1. Hf-Fe-Ni compound Hf2Fe3Ni4 (#12): PBEsol D_calc 11.34 g cm⁻³, mean nearest-neighbour distance 2.422 Å, unit-cell edge length a 4.586 Å, lattice parameter b 8.046 Å, lattice parameter c 6.260 Å, conventional-cell β 105.8 degrees
2. silver niobium oxide AgNbO3 (#148): r2SCAN D_calc 6.126 g cm⁻³, mean nearest-neighbour distance 2.001 Å, unit-cell edge length a 5.359 Å, lattice parameter c 16.27 Å, mean distance between the niobium site and the 3 closest atoms 1.901 Å; vs measured: AgNbO3 (phase not stated): density 6.8 g/cm³ (theoretical (X-ray) density)
3. Ba4SbO6 (#167): r2SCAN D_calc 6.203 g cm⁻³, mean nearest-neighbour distance 2.393 Å, unit-cell edge length a 10.47 Å, lattice parameter c 12.97 Å, mean distance between the antimony site and the 6 closest atoms 2.171 Å
4. Ir-Cu compound IrCu6 (#166): r2SCAN D_calc 11.32 g cm⁻³, mean nearest-neighbour distance 2.433 Å, unit-cell edge length a 4.080 Å, lattice parameter c 17.51 Å, mean distance between the iridium site and the 8 closest atoms 2.526 Å
5. LaMn2GeSi (#107), spins alternating (110) planes: PBEsol D_calc 6.832 g cm⁻³, mean nearest-neighbour distance 2.523 Å
6. HfSSe (#186): rev-vdW-DF2 D_calc 6.862 g cm⁻³, mean nearest-neighbour distance 2.604 Å, unit-cell edge length a 3.581 Å, lattice parameter c 12.62 Å, mean distance between the hafnium site and the 6 closest atoms 2.628 Å
7. HfCuSn (P-62m): r2SCAN D_calc 10.84 g cm⁻³, mean nearest-neighbour distance 2.701 Å, unit-cell edge length a 6.479 Å, lattice parameter c 4.562 Å, shortest distance between tin and a neighbouring atom 2.575 Å
8. Fe2ClI5 (#38): r2SCAN+rVV10 D_calc 5.063 g cm⁻³, mean nearest-neighbour distance 2.619 Å, unit-cell edge length a 6.446 Å, lattice parameter b 12.01 Å, lattice parameter c 6.621 Å, mean distance between the Fe site and its first-shell neighbors 2.356 Å